Compound; Space group; System; Method; Remark; Result
MgO₅Te₂; Pbcn; -; r2SCAN+rVV10; -; "density 5.21 g/cm³; energy above competing phases 12 meV/atom; cohesive energy 4.29 eV/atom"
Ti3P-type GeLa₃; -; (001) slab; r2SCAN; -; surface energy 0.82 J/m²
ordered MgTe₀.₇₅Se₀.₂₅; Pmm2; -; r2SCAN+rVV10; -; formation energy -1.12 eV per atom
PrB2O4Cl; P-1; -; HSE06; -; "density 4.08 g/cm³; energy above competing phases 2 meV/atom"
Ga₅MgO₈; F4̄3m; (111) slab; RPBE; -; adsorption energy of OH by RPBE 0.28 eV
Ni₁₅O₁₆; C2/m; -; r2SCAN; the magnetic order is undecided; net magnetic moment 0.00 μB per atom
Hf₅O₃₆SiSr₂₄; P3̄; (112̄0) slab; r2SCAN; -; surface energy 0.84 J/m²
Sn5Te6; C2/m; (10-1) surface; r2SCAN+rVV10; -; surface energy 0.31 J/m²
MgZn4O5; P3m1; neutral O vacancy, O-rich; r2SCAN; -; formation energy 4.09 eV
NASICON-type silver titanium phosphate; -; -; derived from HSE06, and from the study of self-trapping (r2SCAN, with the carrier's self-interaction removed), with any spin-orbit correction; -; calculated band gap, with any spin-orbit shift, less the depth of the self-trapped hole's level 1.81 eV
O₂Sn₃Sr₇; Cmmm; -; r2SCAN; -; formation energy -1.45 eV per atom
Cd₂₃GeMg₈Se₃₂; P4̄2m; -; HSEsol; -; formation energy -0.87 eV per atom
Pr2MgGe2; P4/mbm; -; r2SCAN; -; formation energy -0.85 eV per atom
Li₃NiO₁₂Sb₄; P1; -; r2SCAN; -; volume 10.7 Å³ per atom
GeHg₂Te₄; I4̄; -; r2SCAN+rVV10; -; formation energy -0.13 eV per atom
LuVO₄ (lutetium orthovanadate); Cmcm; (021) slab; r2SCAN; -; surface energy 0.85 J/m²